Calculated properties

According to r²SCAN+rVV10, restructured a-SiO2 with OH groups after adsorption of 0.7 HCl molecules per nm² (1.45 nm² surface cell) (remark: one patch of a glass that a learned potential made) has a number of broken back bonds in the cell of 0.0.